[revPBE] Y₂AlGaO₆ (space group R-3) (remark: doubtful: the cell and its end members may not have kept one structure): mixing energy relative to YAlO₃ and YGaO₃ in the R-3c structure = 1.808 meV atom⁻¹